DFT results

formula & symmetry & theory & remark & result \\
\hline
GaCoTb$_{3}$S$_{7}$ & #173 & r2SCAN meta-GGA & 4f levels left out; 4f moments left out & hydrostatic pressure coefficient of the energy gap -49.2 meV/GPa; calculated dE_g/d ln V 3.29 eV; calculated direct-gap volume deformation potential a$_{V}$ 3.29 eV; logarithmic derivative of the magnetic moment with respect to volume -0.02; bulk modulus of elasticity 67.0 GPa \\
PuUCsO$_{6}$ & #74 & r2SCAN+U & - & ⟨V$_{Bader}$⟩(Cs) 41.6 Å³; ⟨V$_{Bader}$⟩(U) 14.3 Å³; ⟨V$_{Bader}$⟩(Pu) 14.8 Å³; ⟨V$_{Bader}$⟩(O) 17.0 Å³ \\
AgNiTiS3 & P21/m & HSE06 hybrid DFT & - & calculated minimum direct band gap 1.11 eV \\
Rb5PaO5 & C2/c & r2SCAN meta-GGA & - & occupation n_2p per O atom 5.0; occupied O 2p band centre relative to the VBM -1.35 eV \\